Computed values

r2SCAN+rVV10 gives a surface O atom (bonded to H and Al, and to Hf of the adsorbate; donating an H bond to O; 0.1 Å above the adsorbate-free surface's top heavy atom) beside reacted Hf(NMe2)4 (turned into C8H26HfN4 (with H2 from the slab, on O)) on AlN(0001), with OH on three in four of the top Al atoms and H2O on the rest (coverage 1.00 per nm²) (remark: the slab has an unscreened polarization field; the surface is metastable, as it has a lower form; other products may be lower) an oxygen–hydrogen bond length of 1.01 Å, an oxygen–aluminum bond length of 1.86 Å, an O–Hf bond length to the adsorbate of 2.22 Å and a H···A contact length of the donated hydrogen bond (A = O) of 1.66 Å.

HSE06 on r2SCAN geometries gives an H atom (neighbours Ga at 1.62 Å (which has 3 O), Ga at 1.88 Å (4 O); nearest O at 2.54 and 2.65 Å) at an O vacancy holding one H (charge 0; as H on metal; the missing O was bonded to 3 Ga and 1 Zn; nearest metals Ga at 1.7 Å, Ga at 1.9 Å, Ga at 2.5 Å, Zn at 2.7 Å and Ga at 3.6 Å) in amorphous phase of In-Ga-Zn-O with 1:4:1 cation stoichiometry (remark: a learned potential made the glass; it may ionize in a larger cell; this form is never the stable one in HSE06) a s-projected atomic spin population (PAW sphere) of 0.002 electrons.

rev-vdW-DF2 predicts that CH3CHCHC/Rh(100) has a shortest interfacial C–Rh bond, adsorbate C to surface Rh of 2.02 Å, a longest intra-adsorbate C-C bond length of 1.50 Å and a length of the C–H bond in the adsorbed state of 1.10 Å.

HSE06 hybrid DFT predicts that vanadium substituting for B in zinc blende boron monoarsenide (N↑ − N↓ equivalent to 2 μB at q = 0 and 3 μB at q = -1, higher-lying local minimum at q = -1) (remark: such energies were too low in their lab check) has a vertical defect-to-conduction-band transition energy, initial charge -1 of 0.46 eV and a vertical emission energy for radiative capture of a hole by the defect in charge state -1 of 1.36 eV.

rev-vdW-DF2 predicts that an ordered monolayer of the carboxylic acid C12H25NO2 (R-COOH → RCOO* + ½ H2, R = 11-aminoundecyl) on adsorbate-free Au(111) surface (areal density 3.92 nm⁻², 2-molecule supercell) (remark: this kind of calculation missed its lab check; without the herringbone reconstruction) has a film thickness from the topmost atom of the uncoated substrate to the topmost atom of the monolayer, ignoring hydrogen of 12.6 Å.

optB86b-vdW on r2SCAN geometries gives Co substituting for W in ditungsten nitride [I41/amd] (remark: not checked against measurements; the host's order may not be its lowest) a heat of solution of cobalt (references: bulk Co and bulk W) of 0.06 eV.

r2SCAN+rVV10 on r2SCAN geometries gives (111) cleavage with Si replacing Ir atoms at the fracture plane in iridium [Fm-3m] (Si areal density 3.91 nm⁻², i.e. 1 per 4 in-plane primitive cells, uncharged cell, interlayer spacing 2.22 Å at the cut) (remark: not checked against measurements) a change in unrelaxed cleavage energy per Si atom with respect to the pristine crystal of -0.59 eV, a peak cohesive stress in unrelaxed cleavage, approximated by the stress at r2SCAN's peak-stress opening of 41.7 GPa and a relative shift of the maximum traction from the pure-crystal value, estimated at the opening of maximum traction in r2SCAN of -7.6 %.

LAK on r2SCAN geometries predicts that a Zn atom (bonded to 4 O; 3.26 Å from the defect) at an O vacancy (charge 0; the missing O was bonded to 3 Ga; nearest metals Ga at 1.5 Å, Ga at 1.5 Å, Ga at 2.0 Å, Ga at 3.2 Å and Zn at 3.3 Å) in a-GaZnO (Ga:Zn = 5:1) (remark: such values missed their lab check; a learned potential made the glass) has a ⁶⁷Zn quadrupole coupling constant (C_Q) of -16.6 MHz.

ωB97M-V//ωB97X-D3(BJ) predicts that the gas-phase dissociative ionization e⁻ + SbCl2(NEt2) → SbCl(NEt2)⁺ + Cl + 2 e⁻ (remark: not checked against measurements) has a 0 K thermochemical limit for the reaction of 10.18 eV.

r2SCAN+rVV10 gives the band of the rock of CH3 bonded to Si (mixed with the antisymmetric Si-C stretch of CH3 bonded to Si; the 3rd highest in wavenumber of 3 such; 2 modes per cell) at the reacting site before the step O-SiMe3* + HfCl4 → O-HfCl3* + SiMe3Cl (earlier: SiMe3(NMe2) binds at O-H and loses NMe2 as HNMe2) on α-cristobalite SiO2(101) with 4.9 single silanols per nm² (1.6 nm² cell) (remark: such values missed their lab check in r2SCAN+rVV10; less sure, as it couples to atoms that were held) a lower end of the band's harmonic frequency range of 665 cm^-1 and a harmonic wavenumber of the highest mode in the band of 694 cm^-1.

transition-state theory on rev-vdW-DF2 with r2SCAN+rVV10's prefactor gives a single Na atom adsorbed on clean TaC(100) (remark: the same calculation in r2SCAN+rVV10 missed its lab check on barriers; the program warned about an electronic state; only a scale, as the barrier is under 3 kT) a site-to-site jump frequency per path along the easiest direction at 250 °C of 1.3e+11 s⁻¹ and a site-to-site jump frequency per path along the easiest direction at 400 °C of 2.2e+11 s⁻¹.

DD-PBE0 on HSE06 geometries gives a pair made of F in an interstitial position and B substituting for Si in zinc blende Si0.5Ge0.5 (an ordered alloy, charge -1, spin 1/2, about C3v symmetry, nucleus: Ge with 1 F at 2.20 Å and 3 Si at 2.36 Å, with the most spin) (remark: this charge is never the stable one; probably depends on the cell's size; the isotropic part lacks core polarization) an a_iso(⁷³Ge) of -49.8 MHz and a uniaxial part (A∥ − A_iso)/2 of the Ge-73 hyperfine tensor of -13.3 MHz.

PBEsol ΔSCF on r2SCAN+rVV10 geometries predicts that a C atom (in CHO2; bonded to H and 2 O) of the adsorbed product of the step OH* + HCOOH → O2CH* + H2O on In2O3(111) (bixbyite, hydroxylated, bridging OH: 3.4 nm⁻²) (coverage = 0.56/nm2) (remark: the product may have lower forms; less sure, as electrons probably drifted into a level that the hole pulls down) has an E_B(C 1s) (adsorbate-free surface E_vac = 0, calibrated to one experimental line) of 292.78 eV.

RPBE//r2SCAN+rVV10 gives the reaction Cu* + Cl* + CF3COOH(g) → Cu vacancy + Cu(CF3COO)(g) + HCl(g) at a top Cu atom (originally bonded to 3 Cl) on (110) facet of CuCl (A = 1.60 nm² per surface cell) (remark: r2SCAN+rVV10 missed its lab check on which materials etch; the whole slab distorted, so it may not be the real surface) an overall energy of reaction per atom etched of 2.29 eV.

HSE06 on r2SCAN geometries predicts that an O atom (bonded to 4 Zn; 3.10 Å from the defect) at an O vacancy holding two H (charge +2; as one H on metal and a hydroxyl; the missing O was bonded to 4 Zn; nearest metals Zn at 1.9 Å, Zn at 1.9 Å, Zn at 2.3 Å, Zn at 2.9 Å and Zn at 3.1 Å) in a-GaZnO (Ga:Zn = 1:5) (remark: such values missed their lab check; a learned potential made the glass) has a C_Q (e²qQ/h) of ¹⁷O of 2.89 MHz.

HSE06 hybrid DFT gives Nb on Cd's site in zinc-blende CdTe [F-43m] a shortest Nb–Te separation, defect charge +2 of 2.68 Å, a Nb dopant offset from the lattice site at q = +2 of 0.06 Å, a shortest Nb–Te separation, defect charge +1 of 2.74 Å, a Nb dopant offset from the lattice site at q = +1 of 0.07 Å, a shortest Nb–Te separation, defect charge 0 of 2.78 Å and a Nb dopant offset from the lattice site at q = 0 of 0.15 Å.

r2SCAN meta-GGA gives O at a vacancy trap on the C sublattice of titanium carbosilicide [P63/mmc] (O coordinated by 6 Ti) (remark: not checked against measurements; the lowest interstitial has a host atom off its site, which may take a high barrier to reach) a ZPE-uncorrected E_bind(O_i–vacancy) with attraction taken as positive of 3.43 eV and an E_bind(O_i–vacancy) incl. ZPE (attraction positive) of 3.43 eV.

PW6B95-D3(BJ)//ωB97X-D3(BJ) predicts that the post-reaction complex of the ligand exchange MoO2I2 + TiCl4 → MoO2ClI + TiCl3I in the gas phase (2S+1 = 1) (remark: not checked against measurements) has a H − H(separated reactants) at 298 K of -9.9 kJ mol⁻¹.

r2SCAN+rVV10 predicts that a substrate-free HfO2 film 8 cation layers thick, cut parallel to the (011) plane of the monoclinic P21/c crystal (with 1 × (2 N in place of 3 O) per side per cell, in-plane cell area 37 Å²) (remark: not checked against measurements) has an ionization energy shift with respect to the bare film (referenced to the bulk band edge, average of both faces) of -1.01 eV.

HSE06 hybrid DFT gives N on O's site near the interface of monoclinic HfO2(001) on amorphous SiO2 (0.5 Å inside m-HfO2 from interface #2, site bound to 2 Hf plus 1 Si) (remark: one site in one model; involves a charge at which the stack's own anions bond to each other; this method missed its lab check) a disproportionation energy U_eff for 2 D^q → D^(q+1) + D^(q−1), q = +1 of 0.10 eV and a disproportionation energy U_eff for 2 D^q → D^(q+1) + D^(q−1), q = 0 of 1.10 eV.

HSE06 hybrid DFT gives Cl on O's site next to Hf on Zr's site in monoclinic ZrO2 [P21/c] (charge 0, spin 1/2, on the O site with 3 Zr at a mean 2.09 Å, about C1 symmetry, nucleus: O with 4 Zr at 2.10 to 2.30 Å, 2.1 Å from the atom with the most spin) an isotropic hyperfine interaction with the oxygen-17 nucleus of 1.72 MHz, an anisotropic ¹⁷O hyperfine coupling constant b (A∥ = a + 2b) of -6.68 MHz, a ¹⁷O quadrupolar coupling constant C_Q of -0.45 MHz, a η_Q of 0.38, an integrated spin magnetization in the atom's Voronoi volume of 0.071 electrons and a net p-electron spin within the atom's projector augmented-wave sphere of 0.015 electrons.

r2SCAN meta-GGA gives an In atom (bonded to 5 O; 3.25 Å from the defect) at interstitial H (charge +1; as a hydroxyl; nearest metals Ga at 2.5 Å, Zn at 2.6 Å, In at 3.0 Å, Zn at 3.0 Å and Zn at 3.1 Å) in amorphous In-Ga-Zn oxide (In:Ga:Zn = 1:3:6) (remark: such values missed their lab check, which had only other elements; a learned potential made the glass) a ¹¹⁵In NQCC (C_Q) of 149 MHz and an asymmetry parameter η of the electric field gradient tensor of 0.63.

HSE06 hybrid DFT predicts that C substituting for O near the a-SiO2/a-InGaZnO4 interface (6.4 Å deep in a-InGaZnO4, measured from interface 2) (remark: one site in one model; one charge is only metastable; the glass itself may hold the carrier; includes a wider rearrangement of the stack; an unsure charge correction; this method missed its lab check) has a thermodynamic transition level ε(+4/+2) relative to the valence band maximum of amorphous InGaZnO4 of 2.89 eV.

HSE06 hybrid DFT predicts that a pair made of Sn at a substitutional site and N at a substitutional site in germanium (lowest-energy configuration for each charge state) has an ε(0/-1) − E_v of 0.46 eV, a shift per unit pressure of the (0/-1) defect level measured from the valence band edge, E_T − E_V of 20 meV/GPa and a pressure coefficient of the depth of the (0/-1) charge transition level below the conduction band edge of 31 meV/GPa.

harmonic transition-state theory on optB88-vdW//rev-vdW-DF2 predicts that the reaction Ru(C6H6)(chd)* → Ru(C6H6)* + chd* on Ru(10-15) precovered with 11.8 H per nm² (1.69 nm² cell, chd: 1,3-cyclohexadiene) (remark: the same calculation in rev-vdW-DF2 missed its lab check on clean surfaces' barriers; an adsorbate's ring lies on the surface, and has nearly left its metal; DFT didn't follow the whole path; may be too fast, as any rise to the separated fragments isn't counted) has a log10 of the forward rate coefficient in s⁻¹ at 200 °C of 9.9, a log10 of the forward rate coefficient in s⁻¹ at 300 °C of 10.6 and a log10 of the forward rate coefficient in s⁻¹ at 400 °C of 11.1.

ωB97M-V/SMD//B3LYP-D4 predicts that the aqueous cleavage of the Si-Ge bond of Si(GeH3)3-GeH3 (a cluster model of SiGe) by water (helped by H3PO4) (3 further explicit waters, etchant at 1 mol/L, direct path with no adduct) (remark: this method missed its lab check) has an electronic complexation energy (reactant complex minus separated reactants) of -28.2 kJ mol⁻¹, a ΔE_el(INT, bond cleaved, new group on the central atom) vs. separated reactants of 78.4 kJ mol⁻¹, a TS2 electronic energy (2 × H transfer, vs. free reactants) of 94.3 kJ mol⁻¹ and an E_el(product complex) − E_el(separated reactants) of -45.3 kJ mol⁻¹.

r2SCAN+rVV10 predicts that tetragonal (P42/nmc) HfO2 with Al on 3.12% of the cation sites and H on 1.56% of the anion sites (stress-free, one quasi-random Hf31AlO63H cell) (remark: the tetragonal cell is distorted, and is tetragonal only on average) has a Bader charge of Al (average) of 2.59 e, a Bader charge of Hf (average) of 2.73 e, a Bader charge of O (average) of -1.37 e and a Bader charge of H (average) of -0.63 e.

DD-RSH-CAM predicts that vanadium substituting for Sn in alpha-tin(II) oxide (remark: an unsure finite-size correction; less sure for a partly filled d or f shell; a charge may not be stable; the host's gap may be too wide; this method missed its lab check) has an ε(+1/0) − E_v of 0.02 eV and an E_c − ε(+1/0) of 0.54 eV.

HSE06-D3(BJ)//r2SCAN+rVV10 gives the ligand transfer F* + SiH4 → H* + SiH3F, which hands H to a top Li atom (originally bonded to 5 F) on LiF(100) (1.18 nm² cell) (remark: not checked against measurements; the product has a lower form) a reaction energy at infinite separation of both reactants and products of 3.40 eV.

r2SCAN meta-GGA gives an O atom (bonded to 1 In, 1 Ga and 2 Zn; 3.49 Å from the defect) at interstitial H (charge -1; as a hydroxyl; nearest metals Ga at 2.4 Å, Ga at 2.5 Å, In at 2.6 Å, In at 2.7 Å and Zn at 3.2 Å) in amorphous phase of In-Ga-Zn-O with 3:1:2 cation stoichiometry (remark: such values missed their lab check; a learned potential made the glass; it may ionize in a larger cell; metals trap two of the electrons, and in HSE06 such forms are almost never as stable as charge +1; the sign means little, as η is near 1) a C_Q (e²qQ/h) of ¹⁷O of -3.49 MHz and an asymmetry parameter η of the electric field gradient tensor of 0.95.

r2SCAN meta-GGA predicts that an O atom (bonded to 1 In and 2 Ga; 3.84 Å from the defect) at an O vacancy holding one H (charge -1; as H on metal; the missing O was bonded to 1 In, 1 Ga and 1 Zn; nearest metals In at 1.7 Å, Ga at 1.8 Å, Ga at 2.7 Å, Ga at 3.1 Å and In at 3.7 Å) in amorphous In-Ga-Zn oxide (In:Ga:Zn = 3:2:1) (remark: not checked against measurements; a learned potential made the glass; metals trap two of the electrons, and in HSE06 such forms are almost never as stable as charge +1; includes a lasting rearrangement of the glass; without the cell's charged background, about 0.2 eV higher per unit of positive charge; with the core hole its sign may differ) has an O 1s BE shift (initial state only) vs. mean O BE of the defect-free film of 0.22 eV and an initial-state O 1s core-level binding energy shift relative to the same atom in the defect-free structure of 0.03 eV.

PBEsol on r2SCAN geometries gives an extra Zr atom in amorphous MoN (relaxed from the largest voids, mean over sites) (remark: the same calculation in r2SCAN missed its lab check; a learned potential made the glass; a lower path may be missing; the glass settled further at some sites; some hops don't start from their lowest state; single hops understate the barrier to diffusion) a lowest single-hop migration barrier of 1.92 eV and an insertion energy at the transition state of the easiest hop, with respect to bulk Zr of -0.81 eV.